DFT results

When Ni(TMEDA)Cl2* conversion to Ni(TMEDA)Cl* by reaction with Al(CH3)3* (by-product Al(CH3)3Cl*) on the Al/Ni-terminated NiAl(110) slab (tmeda: tetramethylethylenediamine) is calculated with RPBE//rev-vdW-DF2 (remark: this method puts whole depositions too far uphill), the reaction energy (each species adsorbed separately) is -0.67 eV. We ran RPBE//r2SCAN+rVV10 on the etch step (*Si)SiCl3 + Cl2(g) → *SiCl + SiCl4(g) (Cl2 breaking the last Si-Si back bond; once the site has reacted with 2 Cl2; Ge in place of one of the site's Si neighbours) on (2×1)-reconstructed Si(100) carrying one Cl on every dimer atom (surface unit cell of 1.18 nm²) (remark: not checked against measurements; includes the strain of a crowded layer) and found that its reaction energy (from the separated reactants to the separated products) is -5.31 eV. We ran rev-vdW-DF2 on the reaction SiBrCl2* → SiCl2* + Br* on Si-terminated C54-TiSi2(111) (remark: not checked against measurements) and found that its reaction energy (each species adsorbed separately) is -0.04 eV. When the surface reaction RhCl3* → RhCl2* + Cl* on the Si-terminated MnP-type RhSi(011) surface (axes b < a < c) is calculated with optB88-vdW//rev-vdW-DF2 (remark: this method puts whole depositions too far uphill), the reaction energy (each species adsorbed separately) is -0.82 eV.